First-principles data

According to DFT (r2SCAN), C11b PdZr2 (103) (PdZr2-terminated, with PdZr2 beneath) has a surface relaxation Δz of the outer Zr atoms (relative to the slab center, outward positive) of 0.04 Å and a surface relaxation Δz of the outer Pd atoms (relative to the slab center, outward positive) of -0.30 Å.
According to hybrid DFT (HSE06), the Mg(Si)-Hf(Si) complex in alpha-quartz silica has a binding energy (energy cost of separating the pair) for EF at midgap of -0.05 eV and a binding energy (energy cost of separating the pair) for EF at the CBM of -0.05 eV.
According to hybrid DFT (HSE06), the V(Si)-F(O) complex in sinoite (disilicon dinitride oxide) (remark: the host may rearrange around F_O–v_Si(+1); v_Si can rearrange into a lower defect) has a binding energy (energy cost of separating the pair) for F(O)^{+1} + V(Si)^{0} → (F(O)-V(Si))^{+1} of 3.47 eV.
According to DD-RSH-CAM, Mn(In) in InCdAgS3 in Cm, monoclinic has an E(-1/0) - E_VBM of 0.12 eV and an E_CBM - E(-1/0) of 1.60 eV.
At the r2SCAN with HSE06 band edges level, V(N) in CuCaN in P42/mmc, tetragonal shows an unpaired electron number in the q = +1 state of 0.00 and an unpaired electron number in the q = 0 state of 1.
According to DFT (r2SCAN), Mn in dilute solid solution in η-Sn4Au in Ccce, orthorhombic (remark: it replaces Sn) has a heat of solution ΔH_sol at the solubility limit of 0.53 eV, a volume difference relative to the pure host of -9.8 Å³ per solute atom and an impurity magnetic moment of 4.3 μB.
According to r2SCAN with HSE06 band edges, La(Sr) in GaScSr2O5 in Ima2, orthorhombic has an E(-1/+1) - E_VBM of 3.80 eV and an E_CBM - E(-1/+1) of 0.71 eV.
According to r2SCAN+U, RuCoSr3O6 (110) in C2/c, monoclinic (Sr-terminated, with O and O beneath and, on the other side, O-terminated, with Sr and Co beneath) has an average surface energy of the two slab faces of 1.19 J m⁻² and a mean direction-averaged surface stress (tensile positive) of 0.2 N/m.
At the hybrid DFT (HSE06) level, Cu3Ba2LiO6 (001) in Fmmm, orthorhombic (terminated by half a layer of Ba, with 2 O beneath, from the bulk band edges) shows an electron affinity χ of 0.79 eV.
According to r2SCAN with HSE06 band edges, Cl(O) in Bi2Ge3O9 in P63/m, hexagonal (Wyckoff position 6h (0.07, 0.8, 0.25), at the chemical potential limit most favourable to the defect) has a formation energy at the VBM for charge state +1 of -0.62 eV and a formation energy at the VBM for charge state -1 of 5.91 eV.
According to hybrid DFT (HSE06), the Zr(La)-Ge(La) complex in hexagonal lanthanum oxide in P-3m1, trigonal (remark: the host may rearrange around Ge_La–Zr_La(+3)) has a M_tot (q = +3) of 1 μB.
According to DFT (r2SCAN), Al2InN3 (110) in Cmc21, orthorhombic (InAlN-terminated, with N beneath, from the bulk band edges) has an ionization potential (IP) of 5.83 eV.
At the r2SCAN+rVV10 with HSE06 band edges level, F(Se) in SnAg2SeS2 in Cmc21, orthorhombic shows an E(0/+1) - E_VBM of 0.57 eV, an E_CBM - E(0/+1) of 0.48 eV, an E(-1/0) - E_VBM of 0.60 eV and an E_CBM - E(-1/0) of 0.44 eV.
According to DFT (r2SCAN), VLaOSe2 in C2/m, monoclinic has an E_f of -2.22 eV/atom.
According to DFT (r2SCAN), ZrCa4N4 (133) in P-1, triclinic (ZrCa4N4-terminated, with ZrCa4N4 beneath, from the bulk band edges) has an ionization potential (IP) of 2.75 eV.
According to hybrid DFT (HSE06), Nb(Sn) in 2H-tin disulfide has a photoluminescence linewidth at 300 K for recombination of a valence-band hole with the defect in charge state 0 of 0.34 eV.